gaseous MoCp2F2, name: bis(cyclopentadienyl)difluoromolybdenum; r2SCAN-D4//ωB97X-D3(BJ) (remark: not checked against measurements); vertical IE: 6.50 eV; adiabatic ionization energy: 6.17 eV; AEA with rearrangement upon electron attachment: 1.10 eV
gaseous SiOBr2, name: dibromooxosilicon; r2SCAN-D4//ωB97X-D3(BJ) (remark: this method's mean absolute error is over its lab check's limit); vertical IE: 10.49 eV
gaseous Zn(acac), name: (acetylacetonato)zinc; B2GP-PLYP-D3(BJ)//ωB97X-D3(BJ) (remark: not checked against measurements); vertical IE: 7.41 eV; adiabatic ionization energy: 6.79 eV; EA (vertical): 0.76 eV; adiabatic electron affinity EA_ad: 1.32 eV; first VDE of the corresponding monoanion: 2.35 eV
gaseous SiMe2F2, name: difluorodimethylsilane; B2GP-PLYP-D3(BJ)//ωB97X-D3(BJ) (remark: not checked against measurements); vertical IE: 11.39 eV; adiabatic ionization energy: 10.52 eV